First-principles data

formula & space group & case & theory & work function [eV] \\
\hline
Al$_2$BaCa$_2$Si$_2$ & Immm & (001)-oriented surface & DFT-r2SCAN & 2.5 \\
Al$_2$B$_2$Co$_3$ & Cmmm & (101)-oriented surface & DFT-r2SCAN & 4.9 \\